DFT results

LiI7O18 (space group No. 143) was studied in r²SCAN+rVV10, where its volume equals 15.2 Å³ per atom.